DFT results

[r2SCAN] AuPd2SrSb (P4/nmm, No. 129): D_calc = 9.18 g/cm3, cohesive energy of the solid = 3.87 eV atom⁻¹, density of states at the Fermi level = 0.48 per eV per atom
[r2SCAN+rVV10] RbAu2Se2 (C2/m): cell volume per atom = 27.6 A^3/atom
[r2SCAN+U+rVV10] W2HI2Br3 (C2/m, No. 12): theoretical bandgap energy = 3.01 eV
[r2SCAN+U] Fe2SiO6 (P312, No. 149): cell volume per atom = 9.1 A^3/atom
[r2SCAN] AuCaSb (P63/mmc, No. 194): E_form = -0.92 eV atom⁻¹
[r2SCAN] BiLi3S3 (R-3, No. 148): E_form = -1.10 eV atom⁻¹
[r2SCAN+rVV10] Ga3BaTe4 (R-3m, No. 166): cell volume per atom = 36.5 A^3/atom
[r2SCAN] BeMnB (Cmcm, No. 63): energy by which FM order is favored over the best competing order = -3 meV per magnetic atom